compound; symmetry; case; functional; remark; result
MoSiC2; P3m1, no. 156; -; PET-OMat-S (machine-learned potential); -; lowest optical phonon frequency at Γ (imaginary shown as negative) 142.8 cm^-1
CSi3; P21/m, no. 11; -; r2SCAN; -; theoretical bandgap energy 0.00 eV
Cs2FBr; Fm-3m, no. 225; -; r2SCAN; "doubtful; without LO-TO splitting"; highest phonon wavenumber at q = 0 (without LO–TO splitting) 108 cm^-1
Al2BN3; -; sheet, both in-plane lattice constants changed by -2%; PBE; -; "strain-induced change in total energy 25.42 meV/atom; average in-plane stress (tensile positive) -5.519 N/m"
HfTiS4; P-4m2, no. 115; at 12 GPa; PBE; -; cell volume per atom 17.6 Å3/atom
SbVP2Cl2; P-6m2, no. 187; -; PBE+D3(BJ); -; enthalpy of formation -0.32 eV per atom
H2TaVS6; R3, no. 146; -; LDA; -; enthalpy of formation -0.68 eV per atom
Li9Pb4; P63/mmc; -; MACE-MPA-0 (machine-learned potential); -; enthalpy of formation -0.28 eV per atom
BaI2; P-3m1, no. 164; -; r2SCAN; -; theoretical minimum vertical band gap 4.476 eV
ScAlN2; C2/m, no. 12; [010], [100] shear strain component = +4.5%; PBEsol; -; "mean distance to the closest neighbouring atom 2.059 angstrom; shortest bond length from Al to its first coordination sphere 2.010 angstrom; first-shell Al bond distance (max.) 2.204 angstrom"
NbO2; I41/amd, no. 141; -0.5% biaxial strain parallel to (001); r2SCAN; -; strain perpendicular to the (001) plane 0.171 %
WReO6; P4/mbm, no. 127; -; r2SCAN; -; theoretical bandgap energy 0.00 eV
GeSb2Te4; -; sheet, both in-plane lattice constants changed by +1.5%; HSE06@PBE; doubtful; CBM depth below vacuum 4.16 eV
Hf3TiS8; P-4m2; -; vdW-DF-cx; doubtful: it includes the strain energy of another functional's geometry; enthalpy of formation -1.45 eV per atom
GeSiO4; R-3m; -; HSE06@PBE; -; theoretical bandgap energy 5.91 eV
PdAu2; Cmcm, no. 63; -; revTPSS; doubtful: it includes the strain energy of another functional's geometry; enthalpy of formation -0.07 eV per atom